Simulation summary

formula & space group & theory & result \\
\hline
MgNi2O4 & Cm & HSE06 & max abs(m) in Ni atomic spheres 1.93 μB; max abs(m) in O atomic spheres 0.16 μB \\
F$_{6}$LiMgW & P-31c, No. 163 & HSE06 & max abs(m) in W atomic spheres 1.51 μB \\